Calculated properties

Task: estimate the LDA result for tetragonal GaIn2F5 (I4mm).
Answer: V/N 17.5 Å³ per atom